DFT (PBEsol) predicts that a (111)-oriented film of Y₂Ni₆B (approximately 9 Å thick, indexed in the ordered unit cell, with Dy on the outermost Y sites) has a mean distance to the nearest neighbour of 2.146 Å, a height between the outermost atoms of 7.280 Å and a distance from a replaced site to the nearest atom of the rest of the film of 2.772 Å.